Task: estimate the r2SCAN result for In4N3As (space group Pmm2).
Answer: D(E) averaged from about 0.2 eV below to about 0.2 eV above EF 0.087 states/eV per atom

Q: What does LDA give for Ca2InGaN2 (space group P4mm)?
A: The D(E) averaged from about 0.2 eV below to about 0.2 eV above EF is 0.138 states/eV per atom.

Q: What does PBEsol give for TaV2SiC4 (space group P3m1) (+1% biaxial strain in the (10-10) plane)?
A: The D(E) averaged from about 0.2 eV below to about 0.2 eV above EF is 0.618 states/eV per atom, the energy relative to the unstrained structure is 2.653 meV/atom and the average in-plane stress (tensile positive) is 3.598 GPa.

Q: What does r2SCAN+D3(BJ) give for CaGa4 (space group #139) (using the BaGa4 cell parameters)?
A: The D(E) averaged from about 0.2 eV below to about 0.2 eV above EF is 0.242 states/eV per atom.

Q: What does optB88-vdW give for NbS2 (space group R-3m)?
A: The D(E) averaged from about 0.2 eV below to about 0.2 eV above EF is 0.649 states/eV per atom and the Fermi velocity averaged over the Fermi surface is 4.076 10⁵ m/s.

Q: What does r2SCAN give for MgAg2Cu (space group #139) (under biaxial strain of -2.4% in the (110) plane)?
A: The D(E) averaged from about 0.2 eV below to about 0.2 eV above EF is 0.280 states/eV per atom, the Fermi velocity averaged over the Fermi surface is 12.71 10⁵ m/s, the energy relative to the unstrained structure is 8.313 meV/atom and the average in-plane stress (tensile positive) is -3.688 GPa.

Q: What does TASK give for Sb2B3P4As (space group #160)?
A: The D(E) averaged from about 0.2 eV below to about 0.2 eV above EF is 0.231 states/eV per atom.

Q: What does PBEsol give for Hf2AlN (space group #166)?
A: The D(E) averaged from about 0.2 eV below to about 0.2 eV above EF is 0.333 states/eV per atom, the Fermi velocity averaged over the Fermi surface is 5.171 10⁵ m/s, the Voigt–Reuss–Hill shear modulus is 94.60 GPa, the E_VRH is 236.5 GPa, the elastic constant C11 is 312.0 GPa and the elastic constant C12 is 68.20 GPa.

Q: What does rVV10 give for SrAlPd2Ga (space group #119)?
A: The D(E) averaged from about 0.2 eV below to about 0.2 eV above EF is 0.513 states/eV per atom.

Q: What does rMS-RPBEl give for PdPt5Ag2 (space group #71) (-0.8% strain applied along the [001] axis)?
A: The D(E) averaged from about 0.2 eV below to about 0.2 eV above EF is 0.946 states/eV per atom, the energy relative to the unstrained structure is 0.480 meV/atom and the uniaxial stress (tension positive) is -1.220 GPa.

Q: What does LDA give for LaAuPdIn (space group R3m)?
A: The D(E) averaged from about 0.2 eV below to about 0.2 eV above EF is 0.640 states/eV per atom and the Fermi velocity averaged over the Fermi surface is 5.192 10⁵ m/s.

Task: estimate the r2SCAN+rVV10 result for GeSbTe3 (space group P21/m) (at 0.5 GPa) (remark: doubtful).
Answer: D(E) averaged from about 0.2 eV below to about 0.2 eV above EF 0.526 states/eV per atom